Calculations on HfNbS2Te2 in P3m1 with HSE03 yield a density of electronic states g(E) within roughly 0.2 eV on either side of the Fermi level of 0.517 states/eV per atom.
Calculations on the lanthanum indium germanide La6InGe2 in P-62m with LDA yield a density of electronic states g(E) within roughly 0.2 eV on either side of the Fermi level of 1.155 states/eV per atom.
Calculations on Ir5Pt in P4/mmm with WC yield a density of electronic states g(E) within roughly 0.2 eV on either side of the Fermi level of 1.030 states/eV per atom.
Calculations on AsCCo2Cr4 in P-3m1 with HISS yield a density of electronic states g(E) within roughly 0.2 eV on either side of the Fermi level of 0.561 states/eV per atom.
With r²SCAN, we obtain for Cd4SSeTe2 in C2/m a density of electronic states g(E) within roughly 0.2 eV on either side of the Fermi level of 0.217 states/eV per atom.
Calculations on the Mo-Ru-Ni compound MoRu2Ni in P4/mmm with HSE12 yield a density of electronic states g(E) within roughly 0.2 eV on either side of the Fermi level of 0.315 states/eV per atom and a mean Fermi speed of 8.494 10⁵ m/s.
With PBEsol, we obtain for Pt4Zr4CN in C2/m a density of electronic states g(E) within roughly 0.2 eV on either side of the Fermi level of 0.904 states/eV per atom.
Calculations on In4NSb3 in I222 (at 4 GPa) with r²SCAN (remark: doubtful: the k-mesh, or the interpolation on it, may be too coarse) yield a density of electronic states g(E) within roughly 0.2 eV on either side of the Fermi level of 0.399 states/eV per atom.
Calculations on the indium selenide In3Se4 in R-3m (-2.4% uniaxial strain along [1-100]) with HSE12s yield a density of electronic states g(E) within roughly 0.2 eV on either side of the Fermi level of 0.151 states/eV per atom.
Calculations on the Co-Ta-Mo compound CoTaMo4 in Cmmm with PBEsol+SOC yield a density of electronic states g(E) within roughly 0.2 eV on either side of the Fermi level of 1.022 states/eV per atom, a largest local spin magnetic moment μ_spin of 1.437 μB and a largest magnitude of the atomic orbital moment μ_L of 0.113 μB.
Calculations on ClI in P21/c with vdW-DF yield a density of electronic states g(E) within roughly 0.2 eV on either side of the Fermi level of 0.682 states/eV per atom.
Calculations on the Pt-Cu-Pb compound PtCu6Pb in P-6m2 with PBEsol (remark: doubtful: the k-mesh, or the interpolation on it, may be too coarse) yield a density of electronic states g(E) within roughly 0.2 eV on either side of the Fermi level of 0.254 states/eV per atom.